Simulation summary

compound	space group	case	functional	remark	result
tetragonal ordered Rb1.5K0.5HF	I4/mmm	neutral V_F center, pure-element reservoirs, 32-atom supercell	SevenNet-l3i5 (machine-learned potential)	-	defect formation energy 5.21 eV
VIr3	Pm-3m	-	GGA-PBEsol	-	electronic DOS in a window of about ±0.4 eV centered on the Fermi energy 0.667 states/eV per atom
HgZn3Te2Se2	Cm	-	PET-MAD-S 1.6 (machine-learned potential)	-	bulk modulus B_0 49 GPa
rhombohedral ordered AlP0.6Sb0.4	R3m	-	PET-MAD-S 1.6 (machine-learned potential)	-	volume 23.9 A^3/atom
Cd5SSe4	R3m	-	Stillinger-Weber (force field)	without LO-TO splitting	maximum zone-center phonon frequency (no LO-TO splitting) 358 cm^-1
Cs2MoTlF6	Fm-3m	(110) surface, 6.8 Å film	GGA-PBE	-	magnetization M 0.30 Bohr magnetons per atom
tetragonal ordered Mg0.5Cd0.5S	P4/mmm	(110)-oriented surface, 13.3 Å thick film	GGA-PBEsol	-	mean nearest-neighbour (NN) spacing 2.606 Å; distance between the top and bottom atomic planes of the slab 10.92 Å; shortest nearest-neighbor distance 2.497 Å
monoclinic cobalt nickel selenide CoNiSe4	P2/m	(110)-oriented surface, 11.6 Å thick film	GGA-PBEsol	-	surface energy γ 0.51 J m⁻²
tetragonal HfGeO4	I41/a	neutral V_O center, pure-element reservoirs, 24-atom supercell	SevenNet-l3i5 (machine-learned potential)	-	defect formation energy 3.92 eV
VW2Si6	Immm	(001) surface, 9.5 Å film	GGA-PBEsol	-	surface energy γ 3.04 J m⁻²
trigonal ordered GeSe0.5Te0.5	P3m1	neutral V_Ge center (site 4 of 6), supercell size: 36 atoms	r²SCAN	doubtful: the result may have an error that comes from the set-up or the analysis	mean outward relaxation of the nearest neighbours around the defect 0.263 Å
W2MoSi6	Fmmm	-	WC	doubtful: it includes the strain energy of another functional's geometry	enthalpy of formation -0.45 eV atom⁻¹
trigonal ordered Ga0.25Al0.75N	P3m1	-	GGA-PBEsol	-	volume 10.7 A^3/atom
orthorhombic ordered Ga0.75Al0.25P	Amm2	-	GFN1-xTB (tight binding)	-	volume 22.2 A^3/atom
orthorhombic ordered K0.5Na0.25Li0.25TaO3	Amm2	-	SevenNet-l3i5 (machine-learned potential)	-	bulk modulus B_0 151 GPa
SiO2	-	(001) film, approx. thickness 9 Å, Te instead of the outermost O	GGA-PBE	-	E_vac − E_CBM 4.10 eV